Simulation summary

crystal, space group, case, theory, remark, atomic p spin population ρp (PAW sphere) [electrons]
monoclinic HfO2, P21/c, "Mn on Hf's site, charge +1, spin 2, about C1 symmetry, nucleus: O with 1 Mn at 1.86 Å and 2 Hf at 2.08 Å, 1.86 Å from the atom with the most spin", HSE06 hybrid DFT, the ground state is unsure, -0.043